| formula | system | method | remark | result |
|---|---|---|---|---|
| free-standing (001) slab of polar orthorhombic (Pca21) ZrO<sub>2</sub> with 6 cation layers | 2 NH<sub>3</sub> added per 27 Å² cell on each of the two surfaces, polar c axis, (+) and (−) faces those of the as-cut slab | HSE06 on r2SCAN+rVV10 geometries | not checked against measurements; the film left that phase as it relaxed, and what it became depends on the search | slab energy in excess of the bulk crystal and free NH<sub>3</sub> at 0 K, divided by the total area of both surfaces 0.510 J/m^2; ΔE vs. bulk m-phase (P21/c) and free NH<sub>3</sub> at 0 K 204.3 meV per cation |
| a free-standing (101) film of 8 cation layers cut from polar orthorhombic (Pca21) Hf0.5Zr0.5O2 | polar axis c, Hf and Zr in alternate planes, with 3 × (O added as a peroxide) on each face per 37 Å² cell | r2SCAN+rVV10 | not checked against measurements; includes the effect of the field from its faces' net charge | slab energy in excess of the bulk crystal and free O<sub>2</sub> at 0 K, divided by the total area of both surfaces 2.458 J/m^2; ΔE vs. bulk m-phase (P21/c) and free O<sub>2</sub> at 0 K 744.4 meV per cation |
| 6-cation-layer free-standing (0001) slab of hexagonal wurtzite GaN (P63mc) | 2×2 surface unit cell, area 35 Å², 1 Cl⁻ added to the positively charged face and an equal number of H⁺ to the negatively charged face | LDA on r2SCAN+rVV10 geometries | not checked against measurements; unsure, as the film's gap is nearly or fully closed in r2SCAN+rVV10; without spin, though a triplet is lower in r2SCAN+rVV10; includes the effect of the field from its faces' net charge; it may have no barrier to the lower form; only metastable | slab energy in excess of the bulk crystal and free HCl at 0 K, divided by the total area of both surfaces 1.949 J/m^2; total energy minus the energies of bulk wurtzite (B4, P63mc) and isolated HCl at 0 K 356.1 meV per cation; E<sub>ads</sub> per charge pair put on the faces of the bare film by taking up HCl (negative if favourable) -5.588 eV |
| freestanding (101)-oriented monoclinic HfO<sub>2</sub> (P21/c) thin film with a thickness of 3 cation layers | before adsorption | HSE06 on r2SCAN+rVV10 geometries | not checked against measurements; the film left that phase as it relaxed, and what it became depends on the search | surface excess energy per unit area relative to the parent crystal, averaged over both sides 1.154 J/m^2; ΔE<sub>tot</sub> w.r.t. the bulk P21/c phase 980.2 meV per cation |
| a free-standing (0001) film of 6 cation layers cut from wurtzite (P63mc) ZnO | 2×2 cell, with 1 × (F⁻ added on the positive face and H⁺ added on the negative face) per 36 Å² cell | r2SCAN on r2SCAN+rVV10 geometries | not checked against measurements; unsure, as the film's gap is nearly or fully closed in r2SCAN+rVV10; includes the effect of the field from its faces' net charge | slab energy in excess of the bulk crystal and free HF at 0 K, divided by the total area of both surfaces 0.958 J/m^2; total energy minus the energies of bulk wurtzite (B4, P63mc) and isolated HF at 0 K 180.2 meV per cation |